Simulation summary

r2SCAN-L gives orthorhombic Zr5Al in Cmmm, No. 65 a calculated band gap of 0.00 eV.